DFT results

crystal, case, functional, remark, result
H2O(ads) → OH(ads) + H(ads) on Mo(110) at an O precoverage of 10.7 nm⁻², supercell area of 1.12 nm², harmonic transition-state theory on optB88-vdW//rev-vdW-DF2, the same calculation in rev-vdW-DF2 missed its lab check on clean surfaces' barriers; the layer has a lower arrangement that the search missed; counts from the reactant's rearranged layer; any barrier to entering the layer is left out, "log10 of the reaction probability per collision from the gas (300 °C, if the layer doesn't block it) -2.7"
reaction Ru(dmbd)(CO)3* → Ru(dmbd)(CO)2* + CO* on Ru(0001) precovered with 0.6 dmbd per nm², "1.59 nm² cell, dmbd: 2,3-dimethylbutadiene", harmonic transition-state theory on RPBE//rev-vdW-DF2, "may be too fast, as any rise to the separated fragments isn't counted", "log10 of the reaction probability per collision from the gas (300 °C, if the layer doesn't block it) -0.7"
reaction Rh(acac)(CO)2* → Rh(CH3C(O)CHC(CH2)O)(CO)2* + H* on Rh(111) precovered with 23.5 B per nm², "1.57 nm² cell, acac: acetylacetonate", harmonic transition-state theory on rev-vdW-DF2, "this method missed its lab check on clean surfaces' barriers; the layer has a lower arrangement that the search missed; the barrier may be too high, as the path starts above the reactants' lowest state; the surface itself rearranges; the search may have missed a lower arrangement of the layer; may be too fast, as any rise to the separated fragments isn't counted", log10 of the reaction probability per collision from the gas (300 °C) 0.0
the reaction C2H2* → 2 CH* on Ir(111) precovered with 23.3 B per nm², 1.03 nm² cell, harmonic transition-state theory on optB88-vdW//rev-vdW-DF2, "the same calculation in rev-vdW-DF2 missed its lab check on clean surfaces' barriers; the saddle has no imaginary mode on a rigid slab; the surface itself rearranges; the layer rearranges into a higher form than its reference, and a lower one may exist; the search may have missed a lower arrangement of the layer", log10 of the reaction probability per collision from the gas (300 °C) 0.0
AlH(CH3)Cl* → AlHCl* + CH3* on Al/Ir-terminated IrAl(110), -, harmonic transition-state theory on RPBE//rev-vdW-DF2, -, log10 of the reaction probability per collision from the gas (300 °C) 0.0
reaction MoH2Cp2* → MoHCp2* + H* on Si-terminated tetragonal MoSi2(112) precovered with 15.7 Si per nm², supercell area of 1.65 nm², harmonic transition-state theory on optB88-vdW//rev-vdW-DF2, "the same calculation in rev-vdW-DF2 missed its lab check on clean surfaces' barriers; the barrier may be far too high, as the path may not begin at the reactant's lowest pose; the search may have missed a lower arrangement of the layer; the layer is metastable; may be too fast, as any rise to the separated fragments isn't counted", log10 of the reaction probability per collision from the gas (300 °C) 0.0
"Al(CH3)3* → Al(CH3)2* + CH3* on acac-precovered, Al-terminated θ-CuAl2(001) (1.6 acac/nm²)", "1.83 nm² cell, acac: acetylacetonate", harmonic transition-state theory on rev-vdW-DF2, "this method missed its lab check on clean surfaces' barriers; may be too fast, as any rise to the separated fragments isn't counted", "log10 of the reaction probability per collision from the gas (300 °C, if the layer doesn't block it) -0.4"
"TiBr4* → TiBr3* + Br* on C49 TiSi2(021) (Si-terminated, a < c < b setting)", -, harmonic transition-state theory on RPBE//rev-vdW-DF2, DFT didn't follow the whole path, log10 of the reaction probability per collision from the gas (300 °C) -9.6